Simulation summary

NiCu2Ti5 [I4/mmm, #139] | DFT-HSE06 | calculated band gap: 0.00 eV
Mn5NiS8 [I-4m2], Fe substituting for Mn (4-fold site), 1 in 10 | DFT-PBEsol | density of states within about 0.4 eV of the Fermi level: 0.579 states/eV per atom | spin polarisation near the Fermi level: -15.84 % | net spin moment of the cell: 12.63 μB | largest spin moment on one atom: 3.136 μB
AlAg2PtMo12 [P2/m, #10] | DFT-HSE06 | density of states within about 0.4 eV of the Fermi level: 0.591 states/eV per atom
CoRuSrAs2 [I-4m2, #119], Ba_Sr center, 1 of 5 replaced | DFT-PBEsol | density of states within about 0.4 eV of the Fermi level: 0.480 states/eV per atom
211 MAX phase AlTa2C, (10-10) surface plane, t_film = 10.6 Å | DFT-HSE06 | density of states within about 0.2 eV of the Fermi level: 0.330 states/eV per atom
In5Al2N3As4 [R3m] | v2-sregTM | density of states within about 0.4 eV of the Fermi level: 0.077 states/eV per atom
ZrRhPdAu [Pmmm], Ag substituting for Pd, 1 in 8 | DFT-HSE06 | density of states within about 0.4 eV of the Fermi level: 0.378 states/eV per atom
Rh2TaMg [P4/mmm, #123], W_Ta center, 1 of 8 replaced | rMS-RPBEl (remark: doubtful: it includes the strain energy of another functional's geometry) | substitution energy: 0.57 eV
In5Ir [I4/mcm, #140], (100) surface plane, t_film = 7.1 Å | DFT-PBEsol | surface energy: 0.72 J/m2
NaKTeBr6 [P312, #149], (11-20) surface plane, t_film = 7.3 Å | HISS | ionization potential: 7.47 eV
Al8Ga4PtPdY2 [I4/mmm, #139] | DFT-r2SCAN | formation energy: -0.66 eV/atom
CuSr, (11-20)-oriented film, approx. thickness 8 Å, Ag instead of the outermost Cu | optB88-vdW | work function: 3.15 eV
Pt2Ca5 [P-1, #2], Y_Ca center (10-fold site), 1 of 20 replaced | HSEsol | density of states within about 0.4 eV of the Fermi level: 0.470 states/eV per atom
AlGa3PSb3 [Pmm2, #25], Sb_Al^0 center, 32-atom supercell, elemental reference states | PET-OMat-S+D3(BJ) (machine-learned potential) | formation energy: 1.47 eV
β1-AlCu3, W_Cu center (next to 4 Al and 4 Cu), 1 of 24 replaced | DFT-HSE06 | substitution energy: 2.17 eV
GaAlNi2Y4 [P4/mmm, #123] | DFT-PBEsol | volume: 20.5 Å³/atom
Al4Cu3PdLa2 [P-4m2, #115], La_Pd^0 center, 40-atom supercell, elemental reference states | r2SCAN+SOC | formation energy: 2.64 eV
Zn4Cu7Ni [P-1, #2] | DFT-r2SCAN | density of states within about 0.4 eV of the Fermi level: 0.321 states/eV per atom
CaLa2Ni4Ga2 [C2/m], (110) surface, 7.6 Å film | DFT (LDA) (remark: doubtful: it includes the strain energy of another functional's geometry) | surface energy: 1.43 J/m2
Heusler MnCo2Si [Fm-3m], Ta substituting for Mn, 1 in 8 | DFT-PBEsol | lattice constant a: 5.599 Å | mean distance from the doped site to its 8 nearest neighbours: 2.447 Å | change in volume per atom: 2.148 %
In2PdLa2 [C2/m, #12], (010) surface plane, t_film = 4.0 Å | DFT-HSE06 | work function: 3.36 eV
SnSc4C2Se [P-6m2, #187], V_Sc^0 center (site 2 of 2), supercell of 32 atoms | DFT-r2SCAN | density of states within about 0.4 eV of the Fermi level: 0.261 states/eV per atom
Na4TlI5 [Immm] | MS-B86bl | hole mass (harmonic mean over directions): 0.663 m_e
ZnCu2SiSe3Te [Cm, #8], Mg_Cu center, 1 of 8 replaced | DFT-r2SCAN | lattice constant a: 8.053 Å | lattice constant b: 8.083 Å | lattice constant c: 6.916 Å | mean distance from the doped site to its 4 nearest neighbours: 2.603 Å | change in volume per atom: 2.567 %
Cu4YP2 [P42/mnm, #136], (001) surface plane, t_film = 9.4 Å | DFT-PBEsol | surface energy: 1.46 J/m2
Sc5Y3N8 [Pm, #6], V_N^0 center (site 1 of 8), supercell of 32 atoms | DFT-HSE06 | calculated widest gap near the Fermi level: 0.540 eV | calculated gap between filled and empty levels: 0.000 eV
molybdenum monophosphide [P3m1, #156], Au_Mo center, 1 of 18 replaced | PET-MAD-S 1.6 (machine-learned potential) | substitution energy: 3.29 eV
TaKN2 [I-42d, #122], C_N center, 1 of 16 replaced | DFT (LDA) (remark: doubtful: it includes the strain energy of another functional's geometry) | substitution energy: 5.10 eV
RhLa2Si3 [P6/mmm, #191] | DFT-r2SCAN | density of states within about 0.4 eV of the Fermi level: 0.429 states/eV per atom
Al5Pd [I4/mcm, #140], In_Pd center, 1 of 8 replaced | DFT-PBEsol (remark: doubtful) | substitution energy: 3.71 eV
AlHf2B6 [P6/mmm, #191], (10-10) surface plane, t_film = 4.6 Å | DFT-r2SCAN | density of states within about 0.2 eV of the Fermi level: 0.395 states/eV per atom
ordered W0.5Mo0.5Ge2 [P4/mmm, #123], (110) surface plane, t_film = 11.7 Å | DFT-r2SCAN | mean distance to the nearest neighbour: 2.587 Å | distance between the film's outermost nuclei: 9.597 Å | shortest distance between two atoms: 2.544 Å